First-principles data

transition-state theory on rev-vdW-DF2//r2SCAN+rVV10 predicts that the reaction F* + H* → HF(g) (recombinative desorption) at the two atoms of one dimer (Si-F and Ge-H) on (001)-oriented Si with an otherwise H-saturated 2×1 surface reconstruction (2.36 nm² supercell) (remark: r2SCAN+rVV10 missed its lab check on barriers; the products lie above the transition state) has a common logarithm of the barrier-crossing rate coefficient in s⁻¹ at 400 °C of -3.8, a common logarithm of the barrier-crossing rate coefficient in s⁻¹ at 600 °C of 0.1, a common logarithm of the barrier-crossing rate coefficient in s⁻¹ at 800 °C of 2.6 and a common logarithm of the barrier-crossing rate coefficient in s⁻¹ at 1000 °C of 4.3.
transition-state theory on HSE06-D3(BJ)//r2SCAN+rVV10 gives the reaction O-H* + PO(OMe)3 → O-PO(OMe)2* + MeOH (first ligand exchange) on low-cristobalite SiO$_2$(101) with 4.9 single silanol groups per square nanometre (1.63 nm² surface cell) (remark: r2SCAN+rVV10 missed its lab check on barriers) a lg(k/s⁻¹), adsorbed state → TS, at 400 °C of -3.1.
transition-state theory on r2SCAN+rVV10 gives the reaction SiCl2(g) + H* → SiHCl2* (insertion in a surface bond) at a surface Si atom at a step's edge on Si(001)-(2×1):H with non-rebonded SB steps (4.73 nm² surface cell) (remark: not checked against measurements) a lg(k/s⁻¹), adsorbed state → TS, at 800 °C of 9.5 and a lg(k/s⁻¹), adsorbed state → TS, at 1000 °C of 9.9.